Computed values

Q: What does r2SCAN-D4/SMD//B3LYP-D4 give for the acid hydrolysis of the Ge-H bond of GeH(SiH3)2-H (a cluster model of SiGe) with H3O⁺ in aqueous solution (1 M etchant, +3 explicit H2O, direct reaction, no adduct formed) (remark: this method missed its lab check; ωB97M-V's barriers for Ge and SiGe are far above those from measured etch rates)?
A: The Gibbs energy of activation at 25 °C taken as the largest increase from the reactants or any preceding minimum is 137.9 kJ/mol and the base-10 logarithm of the per-bond Eyring rate in s⁻¹ at 25 °C and an etchant concentration of 1 mol L⁻¹ is -11.4.

Q: What does ωB97M-V/C-PCM//B3LYP-D4 give for the aqueous oxidation of the Si-Ge bond of Si(GeH3)(SiH3)(OH)-GeH3 (a cluster model of SiGe) by H2O2 (3 further explicit waters, etchant at 1 mol/L, multistep oxidation) (remark: this method missed its lab check; ωB97M-V's barriers for Ge and SiGe are far above those from measured etch rates)?
A: The Gibbs energy of activation at 25 °C taken as the largest increase from the reactants or any preceding minimum is 97.5 kJ/mol and the base-10 logarithm of the per-bond Eyring rate in s⁻¹ at 25 °C and an etchant concentration of 1 mol L⁻¹ is -4.3.

Task: estimate the ωB97M-V/C-PCM//B3LYP-D4 result for the aqueous cleavage of the Ge-Ge bond of GeH3-GeH3 (a cluster model of germanium) by acid hydrolysis with H3O⁺ (1 M etchant, +3 explicit H2O, direct reaction, no adduct formed) (remark: this method missed its lab check; ωB97M-V's barriers for Ge and SiGe are far above those from measured etch rates).
Answer: Gibbs energy of activation at 25 °C taken as the largest increase from the reactants or any preceding minimum 200.8 kJ/mol and base-10 logarithm of the per-bond Eyring rate in s⁻¹ at 25 °C and an etchant concentration of 1 mol L⁻¹ -22.4

Q: What does ωB97M-V/SMD//B3LYP-D4 give for Ge–Si oxidation by H2O2(aq) in SiGe modeled as the Ge(SiH3)2(OH)-SiH3 cluster (3 additional explicit water molecules, 1 M etchant, stepwise oxidation, alternative to the lowest pathway found) (remark: this method missed its lab check; rough, as a constrained structure stands in for a saddle; ωB97M-V's barriers for Ge and SiGe are far above those from measured etch rates)?
A: The Gibbs energy of activation at 25 °C taken as the largest increase from the reactants or any preceding minimum is 85.6 kJ/mol.

Task: estimate the r2SCAN-D4/SMD//B3LYP-D4 result for the splitting of the Si–O linkage of Si(NH2)2(OH)-OSiH3 (a molecular model of silicon oxynitride) by H3PO4 acting with the H3O⁺ cation in aqueous media (explicit solvation by 3 extra waters, 1 molar etchant in preassociated form, associative channel) (remark: this method missed its lab check; probably overstates the barrier, as another protonated group would leave first).
Answer: Gibbs energy of activation at 25 °C taken as the largest increase from the reactants or any preceding minimum 47.2 kJ/mol and log10 of the Eyring rate constant per bond (s⁻¹) at 25 °C and 1 M preassociated etchant 4.5

Task: estimate the ωB97M-V/SMD//B3LYP-D4 result for the cleavage of the V–O bond by aqueous HF2⁻ in the VO(OH)2-OVO(OH)2 cluster model of V2O5 (3 additional explicit water molecules, 1 M etchant, alternative to the lowest pathway found, incoming group binds to the metal first) (remark: this method missed its lab check; the metal has fewer neighbors than in many solids, so may react far more easily than its film; the metal may hold too few waters; ωB97M-V's barriers on metals are below measured ones; forms with a further bridge, which can be much lower, were left out).
Answer: Gibbs energy of activation at 25 °C taken as the largest increase from the reactants or any preceding minimum 28.6 kJ/mol

Task: estimate the LC-ωPBE-D3(BJ)/SMD//B3LYP-D4 result for the aqueous cleavage of the Hf-O bond of Hf(OH)3-OZr(OH)3 (a cluster model of doped or mixed HfO2) by water (neat H₂O, hydrolytic route, 3 added explicit H₂O) (remark: this method missed its lab check; the metal has fewer neighbors than in many solids, so may react far more easily than its film; the metal may hold too few waters; ωB97M-V's barriers on metals are below measured ones; forms with a further bridge, which can be much lower, were left out).
Answer: Gibbs energy of activation at 25 °C taken as the largest increase from the reactants or any preceding minimum 53.7 kJ/mol and per-bond log10 TST rate (rate in s⁻¹) in water alone at T = 25 °C 3.4

Task: estimate the ωB97M-V/C-PCM//B3LYP-D4 result for the aqueous cleavage of the Si-O bond of Si(OH)3-OB(OH)3⁻ (a cluster model of borosilicate glass) by H3PO4 with H3O⁺ (3 extra explicit water molecules, etchant 1 M with components pre-complexed, second non-lowest alternative, associative route) (remark: this method missed its lab check).
Answer: Gibbs energy of activation at 25 °C taken as the largest increase from the reactants or any preceding minimum 56.3 kJ/mol

Q: What does ωB97M-V/C-PCM//B3LYP-D4 give for the aqueous reaction SiF3-N(SiH3)2 + HF2⁻ (Si–N scission, SiN_x cluster model) (plus 4 explicit H2O, etchant conc. 1 M, proceeding associatively) (remark: this method missed its lab check; ωB97M-V's Si-N barriers are far below those from measured etch rates)?
A: The Gibbs energy of activation at 25 °C taken as the largest increase from the reactants or any preceding minimum is 30.4 kJ/mol and the base-10 logarithm of the per-bond Eyring rate in s⁻¹ at 25 °C and an etchant concentration of 1 mol L⁻¹ is 7.5.

Task: estimate the LC-ωPBE-D3(BJ)/SMD//B3LYP-D4 result for the aqueous cleavage of the Si-H bond of SiH(SiH3)2-H (a cluster model of silicon) by HF (2 further explicit waters, etchant at 1 mol/L, associative path) (remark: this method missed its lab check).
Answer: Gibbs energy of activation at 25 °C taken as the largest increase from the reactants or any preceding minimum 123.2 kJ/mol and base-10 logarithm of the per-bond Eyring rate in s⁻¹ at 25 °C and an etchant concentration of 1 mol L⁻¹ -8.8

Task: estimate the ωB97M-V/C-PCM//B3LYP-D4 result for the cleavage of the W–O bond by aqueous OH⁻ in the WO2(OH)-OWO2OH cluster model of WO3 (1 extra explicit H2O, 1 M etchant, hydrolysis) (remark: this method missed its lab check; the metal has fewer neighbors than in many solids, so may react far more easily than its film; the metal may hold too few waters; with so few waters the barrier may be far off; ωB97M-V's barriers on metals are below measured ones; forms with a further bridge, which can be much lower, were left out).
Answer: Gibbs energy of activation at 25 °C taken as the largest increase from the reactants or any preceding minimum 36.0 kJ/mol and base-10 logarithm of the per-bond Eyring rate in s⁻¹ at 25 °C and an etchant concentration of 1 mol L⁻¹ 6.5

Task: estimate the ωB97M-V/C-PCM//B3LYP-D4 result for the aqueous oxidation of the Cd-Se bond of Cd(OH)(H2O)2-SeH (a cluster model of CdSe) by H2O2 (3 further explicit waters, etchant at 1 mol/L, a second alternative to the lowest path found, multistep oxidation) (remark: this method missed its lab check; the vibrations don't confirm a saddle; probably too high, as this functional overestimates saddles with a long O-O bond; the metal has fewer neighbors than in many solids, so may react far more easily than its film; the metal may hold too few waters; ωB97M-V's barriers on metals are below measured ones).
Answer: Gibbs energy of activation at 25 °C taken as the largest increase from the reactants or any preceding minimum 136.4 kJ/mol

Task: estimate the ωB97M-V/SMD//B3LYP-D4 result for the aqueous cleavage of the Si-Ge bond of Si(OH)-Ge at a corner of a ten-atom cage cut from silicon and capped with H, as on a (111) face, with Si elsewhere (a cluster model of SiGe) by water (3 further explicit waters, in pure water, direct path with no adduct) (remark: this method missed its lab check; ωB97M-V's barriers for Ge and SiGe are far above those from measured etch rates).
Answer: Gibbs energy of activation at 25 °C taken as the largest increase from the reactants or any preceding minimum 75.1 kJ/mol and per-bond log10 TST rate (rate in s⁻¹) in water alone at T = 25 °C -0.4

Q: What does ωB97M-V/SMD//B3LYP-D4 give for the wet-etch step in which HBr in water breaks the Al-P bond of the AlP cluster model Al(OH)2(H2O)-PH2 (3 additional explicit water molecules, 1 M preassociated etchant, incoming ligand binds to the metal first) (remark: this method missed its lab check; the metal has fewer neighbors than in many solids, so may react far more easily than its film; the metal may hold too few waters; ωB97M-V's barriers on metals are below measured ones)?
A: The Gibbs energy of activation at 25 °C taken as the largest increase from the reactants or any preceding minimum is 40.8 kJ/mol and the log10 of the Eyring rate constant per bond (s⁻¹) at 25 °C and 1 M preassociated etchant is 5.7.

Task: estimate the r2SCAN-D4/SMD//B3LYP-D4 result for the aqueous cleavage of the Si-Ge bond of SiH-Ge at a corner of a ten-atom cage cut from silicon and capped with H, as on a (111) face, with Si elsewhere (a cluster model of SiGe) by water (competing direct path, no adduct formed, not the lowest path found, 3 extra explicit waters, pure water) (remark: this method missed its lab check; rough, as a constrained structure stands in for a saddle; ωB97M-V's barriers for Ge and SiGe are far above those from measured etch rates).
Answer: Gibbs energy of activation at 25 °C taken as the largest increase from the reactants or any preceding minimum 126.8 kJ/mol

Q: What does ωB97M-V/SMD//B3LYP-D4 give for the aqueous oxidation of the Si-Sb bond of SiH2(OH)-SbH2 (a cluster model of antimony-doped silicon) by H2SO5 (3 further explicit waters, etchant at 1 mol/L, its parts already together, an alternative to the lowest path found, multistep oxidation) (remark: this method missed its lab check)?
A: The Gibbs energy of activation at 25 °C taken as the largest increase from the reactants or any preceding minimum is 81.3 kJ/mol.

Task: estimate the ωB97M-V/SMD//B3LYP-D4 result for the aqueous cleavage of the Si-H bond of SiH(SiH3)(OH)-H (a cluster model of silicon) by F⁻ (3 further explicit waters, etchant at 1 mol/L, associative path) (remark: this method missed its lab check).
Answer: Gibbs energy of activation at 25 °C taken as the largest increase from the reactants or any preceding minimum 84.9 kJ/mol, base-10 logarithm of the per-bond Eyring rate in s⁻¹ at 25 °C and an etchant concentration of 1 mol L⁻¹ -2.1 and per-bond log_10(k_TST/L mol⁻¹ s⁻¹) at 25 °C in the dilute limit -2.1

Task: estimate the ωB97M-V/C-PCM//B3LYP-D4 result for the aqueous cleavage of the Al-N bond of Al(NH2)2(NH3)-NHAl(NH2)2(NH3) (a cluster model of AlN) by HCl (3 further explicit waters, etchant at 1 mol/L, its parts already together, direct path with no adduct) (remark: this method missed its lab check; the metal has fewer neighbors than in many solids, so may react far more easily than its film; the metal may hold too few waters; ωB97M-V's barriers on metals are below measured ones; forms with a further bridge, which can be much lower, were left out).
Answer: Gibbs energy of activation at 25 °C taken as the largest increase from the reactants or any preceding minimum 105.8 kJ/mol and log10 of the Eyring rate constant per bond (s⁻¹) at 25 °C and 1 M preassociated etchant -5.7

Q: What does ωB97M-V/SMD//B3LYP-D4 give for the aqueous cleavage of the Sn-O bond of Sn(CH3)(OH)2-OSn(OH)2CH3 (a cluster model of a tin-oxo resist) by water (helped by NH3) (reactants plus 3 explicit H2O, etchant conc. 1 M, hydrolysis route) (remark: this method missed its lab check; the metal has fewer neighbors than in many solids, so may react far more easily than its film; the metal may hold too few waters; ωB97M-V's barriers on metals are below measured ones; forms with a further bridge, which can be much lower, were left out)?
A: The Gibbs energy of activation at 25 °C taken as the largest increase from the reactants or any preceding minimum is 33.3 kJ/mol and the base-10 logarithm of the per-bond Eyring rate in s⁻¹ at 25 °C and an etchant concentration of 1 mol L⁻¹ is 7.0.

Task: estimate the PBE0-D3(BJ)/SMD//B3LYP-D4 result for Si–H bond breaking by F⁻ attack on SiH(GeH3)(OH)-H in water (cluster model for SiGe) (extra explicit waters: 3, etchant: 1 M, mechanism: associative, path: alternative to the lowest found) (remark: this method missed its lab check; rough, as a constrained structure stands in for a saddle).
Answer: Gibbs energy of activation at 25 °C taken as the largest increase from the reactants or any preceding minimum 81.5 kJ/mol

Q: What does PBE0-D3(BJ)/SMD//B3LYP-D4 give for the aqueous oxidation of the Si-H bond of Si-H on the dimer of a nine-atom cage cut from Si(100) and capped with H (a cluster model of silicon) by H2O2 with F⁻ (3 additional explicit water molecules, 1 M preassociated etchant, stepwise oxidation) (remark: this method missed its lab check)?
A: The Gibbs energy of activation at 25 °C taken as the largest increase from the reactants or any preceding minimum is 113.1 kJ/mol and the log10 of the Eyring rate constant per bond (s⁻¹) at 25 °C and 1 M preassociated etchant is -7.0.

Q: What does ωB97M-V/C-PCM//B3LYP-D4 give for the aqueous cleavage of the Ge-N bond of Ge(OH)3-NHGeH3 (a cluster model of germanium oxynitride) by water (microsolvated by 3 additional waters, in pure water, associative channel, not the lowest located) (remark: this method missed its lab check)?
A: The Gibbs energy of activation at 25 °C taken as the largest increase from the reactants or any preceding minimum is 64.0 kJ/mol.

Task: estimate the ωB97M-V/SMD//B3LYP-D4 result for water-induced Si–O bond scission in aqueous Si(OH)F2-OSiH3 (a molecular model of SiO2) (without additional explicit water molecules, etchant 1 mol L⁻¹, associative route other than the lowest path found) (remark: this method missed its lab check; the vibrations don't confirm a saddle).
Answer: Gibbs energy of activation at 25 °C taken as the largest increase from the reactants or any preceding minimum 121.1 kJ/mol

Task: estimate the PBE0-D3(BJ)/SMD//B3LYP-D4 result for the aqueous reaction Si(OH)F2-NHSiH3 + H3PO4 + H3O⁺ (Si–N cleavage, silicon nitride cluster model) (reactants plus 3 explicit H2O, preformed etchant complex conc. 1 M, associative mechanism, alt. to lowest path found) (remark: this method missed its lab check; rough, as a constrained structure stands in for a saddle; ωB97M-V's Si-N barriers are far below those from measured etch rates).
Answer: Gibbs energy of activation at 25 °C taken as the largest increase from the reactants or any preceding minimum 54.2 kJ/mol

Q: What does r2SCAN-D4/SMD//B3LYP-D4 give for the HF/H3PO4-driven Si-O bond-breaking step of Si(OH)2-O within the strained SiO2 model ring Si(OH)2O(SiH2O), in water (explicit solvation by 3 extra waters, 1 molar etchant in preassociated form, associative channel) (remark: this method missed its lab check)?
A: The Gibbs energy of activation at 25 °C taken as the largest increase from the reactants or any preceding minimum is 13.6 kJ/mol and the log10 of the Eyring rate constant per bond (s⁻¹) at 25 °C and 1 M preassociated etchant is 10.4.

Task: estimate the LC-ωPBE-D3(BJ)/SMD//B3LYP-D4 result for the cleavage of the Si–O bond by aqueous HF2⁻ in the Si(OSiH3)(OH)2-OSiH3 cluster model of SiO2 (plus 2 explicit H2O, etchant conc. 1 M, proceeding associatively) (remark: this method missed its lab check).
Answer: Gibbs energy of activation at 25 °C taken as the largest increase from the reactants or any preceding minimum 51.6 kJ/mol and base-10 logarithm of the per-bond Eyring rate in s⁻¹ at 25 °C and an etchant concentration of 1 mol L⁻¹ 3.8

Task: estimate the LC-ωPBE-D3(BJ)/SMD//B3LYP-D4 result for the aqueous-phase reaction of OH⁻ with Si(OH)3-SiH2SiH3 (Si cluster model) that breaks the Si-Si bond (plus 3 explicit H2O, etchant conc. 1 M, proceeding associatively) (remark: this method missed its lab check).
Answer: Gibbs energy of activation at 25 °C taken as the largest increase from the reactants or any preceding minimum 49.5 kJ/mol and base-10 logarithm of the per-bond Eyring rate in s⁻¹ at 25 °C and an etchant concentration of 1 mol L⁻¹ 4.1

Q: What does ωB97M-V/SMD//B3LYP-D4 give for the reaction of H3O⁺(aq) with the In2O3 model cluster InCl2(H2O)-OIn(OH)2(H2O) that hydrolyzes the In–O bond (reactants plus 3 explicit H2O, etchant conc. 1 M, hydrolysis route) (remark: this method missed its lab check; the metal has fewer neighbors than in many solids, so may react far more easily than its film; the metal may hold too few waters; ωB97M-V's barriers on metals are below measured ones; forms with a further bridge, which can be much lower, were left out)?
A: The Gibbs energy of activation at 25 °C taken as the largest increase from the reactants or any preceding minimum is 42.3 kJ/mol and the base-10 logarithm of the per-bond Eyring rate in s⁻¹ at 25 °C and an etchant concentration of 1 mol L⁻¹ is 5.4.

Q: What does ωB97M-V/C-PCM//B3LYP-D4 give for the aqueous-phase oxidation of Si(OH)2-Si at its Si-Si bond (edge site, H-passivated Si10 cluster, (100) model) by H2O2 with HCl (stepwise oxidation, alternative to the lowest path found, 3 added explicit waters, 1 M preassembled etchant) (remark: this method missed its lab check; probably too high, as this functional overestimates saddles with a long O-O bond)?
A: The Gibbs energy of activation at 25 °C taken as the largest increase from the reactants or any preceding minimum is 103.4 kJ/mol.

Q: What does ωB97M-V/SMD//B3LYP-D4 give for Si-H bond oxidation by H2O2 together with HF in water, with the Si(SiH3)F2-H cluster representing silicon (3 additional explicit water molecules, 1 M preassociated etchant, stepwise oxidation) (remark: this method missed its lab check)?
A: The Gibbs energy of activation at 25 °C taken as the largest increase from the reactants or any preceding minimum is 84.9 kJ/mol and the log10 of the Eyring rate constant per bond (s⁻¹) at 25 °C and 1 M preassociated etchant is -2.1.

Task: estimate the ωB97M-V/SMD//B3LYP-D4 result for the aqueous cleavage of the Ti-O bond of Ti(OH)3-OTi(OH)3 (a cluster model of TiO2) by F⁻ (1 further explicit water, etchant at 1 mol/L, an alternative to the lowest path found, a path on which the metal first binds the new group) (remark: this method missed its lab check; the metal has fewer neighbors than in many solids, so may react far more easily than its film; the metal may hold too few waters; with so few waters the barrier may be far off; ωB97M-V's barriers on metals are below measured ones; forms with a further bridge, which can be much lower, were left out).
Answer: Gibbs energy of activation at 25 °C taken as the largest increase from the reactants or any preceding minimum 56.0 kJ/mol

Q: What does LC-ωPBE-D3(BJ)/SMD//B3LYP-D4 give for the reaction of Si(NH2)(OH)2-NH2 (Si3N4 cluster model) with two HF in water to break the Si–N bond (explicit solvation by 3 extra waters, 1 molar etchant in preassociated form, associative channel) (remark: this method missed its lab check; ωB97M-V's Si-N barriers are far below those from measured etch rates)?
A: The Gibbs energy of activation at 25 °C taken as the largest increase from the reactants or any preceding minimum is 46.4 kJ/mol and the log10 of the Eyring rate constant per bond (s⁻¹) at 25 °C and 1 M preassociated etchant is 4.7.